At the r2SCAN+rVV10 level, Ba4NI3Cl2 (P1) shows a formation energy of -2.07 eV/atom.
According to r2SCAN+rVV10, AgSbS₂ (R3) has a formation energy of -0.17 eV/atom. As measured, AgSbS2 (phase not stated) has a formation enthalpy of -103 kJ/mol (298 K, EMF).
At the r2SCAN+U+rVV10 level, MoVCl₆ (P6̄2m) shows a formation energy of -1.36 eV/atom.
According to PBE, BaAl2Si2 (P-3m1) has a formation energy of -0.28 eV/atom.
At the r2SCAN level, BeFe₂Ti (Fm3̄m) shows a formation energy of 0.01 eV/atom.
At the r2SCAN level, CsMnSb2 (I4/mmm) shows a formation energy of -0.38 eV/atom.
At the r2SCAN+rVV10 level, Cd₃Tl₂PoTe₃ (P2₁/m) shows a formation energy of -0.38 eV/atom.
At the PBEsol level, Th₄BiPbN₄ (P4/mmm) shows a formation energy of -1.48 eV/atom.
At the r2SCAN+rVV10 level, Ga₂TlNaS₄ (P4/mcc) shows a formation energy of -0.92 eV/atom.
At the HSE06 level, Ag₂BaAs₂ (I4/mmm) shows a formation energy of -0.57 eV/atom.
According to r2SCAN, Ni₂NaTe₃ (R3̄m) has a formation energy of -0.35 eV/atom.
At the r2SCAN+D4 level, Li4BiSe2I3 (R-3m) shows a formation energy of -1.15 eV/atom.
According to r2SCAN+U, ScFeZn₄O₇ (R3m) has a formation energy of -2.11 eV/atom.
At the r2SCAN+U+rVV10 level, MnBr₂ (Ibam) shows a formation energy of -1.15 eV/atom. Experiment gives MnBr2 (P-3m1) a formation enthalpy of -1.33 eV/atom (298 K, from Mn(s) and liquid Br2, evaluated from literature data).
According to r2SCAN+U+rVV10, Fr3FeCl5 (Cmcm) has a formation energy of -1.88 eV/atom.
At the r2SCAN level, KAg2AsO4 (I-42m) shows a formation energy of -1.15 eV/atom.
According to r2SCAN, ThPSe (P4/nmm) has a formation energy of -1.64 eV/atom.
At the r2SCAN+rVV10 level, Tc₃CsTe₃ (P6₃/m) shows a formation energy of -0.44 eV/atom.
At the r2SCAN+U level, CoFeHTeO6 (Pc) shows a formation energy of -1.33 eV/atom.
At the r2SCAN level, ScB₂C₂ (Pbam) shows a formation energy of -0.54 eV/atom.
At the PBE level, Al₃CoZr₂ (R3̄m) shows a formation energy of -0.52 eV/atom.
According to r2SCAN, BeSb₂ (C222₁) has a formation energy of 0.04 eV/atom.
At the r2SCAN level, Mn₅S₆O₂₄ (P1̄) shows a formation energy of -1.65 eV/atom.
According to r2SCAN+U, Mn₂Ca₃Si₃O₁₂ (I4₁/a) has a formation energy of -3.03 eV/atom.
At the HSEsol level, CaThTe2 (R3m) shows a formation energy of -1.54 eV/atom.
According to PBE, La2Pd2Sn (P4/mbm) has a formation energy of -0.90 eV/atom.
At the r2SCAN level, DySI (P2₁/c) shows a formation energy of -2.02 eV/atom.
According to PBE, BeV₆P (Pm3̄) has a formation energy of -0.31 eV/atom.
According to r2SCAN+rVV10, Cu₃PS₄ (Pmn2₁) has a formation energy of -0.38 eV/atom.
According to r2SCAN, Sr₂BC₃N₃ (C2) has a formation energy of -0.42 eV/atom.
According to r2SCAN, Li3Ti4O9 (Cm) has a formation energy of -3.05 eV/atom.
According to r2SCAN+D4, BiTeF (R-3m) has a formation energy of -1.25 eV/atom.